r2SCAN predicts that a (110) slab of Zr₂Co₅AlB₂ (P4/mbm) has a work function of 4.03 eV.

r2SCAN predicts that the (001) surface of W5Pt2 (I4/mmm) has a work function of 5.33 eV.

PBEsol predicts that a (010) slab of Ni₂PtN (Cmcm) (spin-unpolarized) has a work function of 5.29 eV.

r2SCAN gives a (111) slab of ZrNbGe (P4/nmm) a work function of 4.23 eV.

r2SCAN gives a (0001) slab of TaIr₃Pd₂ (P3̄m1) a work function of 4.87 eV.

r2SCAN predicts that a (131) slab of SrRhGe₃ (Cmmm) has a work function of 3.74 eV.

r2SCAN+rVV10 predicts that a (101̄0) slab of Zr₂AlN (P6₃/mmc) has a work function of 3.72 eV.

r2SCAN predicts that a (100) slab of Sc₂WAl₃ (P4₃32) has a work function of 3.64 eV.

r2SCAN predicts that a (101) slab of PtCr₂O₆ (P4₂/mnm) has a work function of 6.35 eV.

r2SCAN gives the (010) surface of Cs2Mn2ZnAlAs4 (C222) a work function of 1.34 eV.

r2SCAN predicts that a (312) slab of NaPd₄ (I4/m) has a work function of 2.75 eV.

r2SCAN gives the (101) surface of BaCoGa6 (P4/mmm) a work function of 2.98 eV.

r2SCAN predicts that a (010) slab of Sc₂Zr₂Ge₃Se (Cmcm) has a work function of 3.40 eV.

r2SCAN predicts that a (301) slab of TaFeCo (Imma) has a work function of 4.15 eV.

r2SCAN gives a (112̄) slab of Ti₂Ir₂PtZn (C2/m) a work function of 4.60 eV.

PBEsol gives a (001) slab of BaPdCd (P4/nmm) a work function of 2.10 eV.